Task: estimate the HSE06 result for LaBiGa2O6 (Cmc21).
Answer: theoretical energy band gap 4.43 eV

Task: estimate the r2SCAN result for SnSi23O48 (Cmmm).
Answer: theoretical energy band gap 5.94 eV

Q: What does r2SCAN give for LaTa4O12 (Im-3m)?
A: The theoretical energy band gap is 0.00 eV.

Q: What does r2SCAN give for Cu3Sb (P63/mmc)?
A: The theoretical energy band gap is 0.00 eV.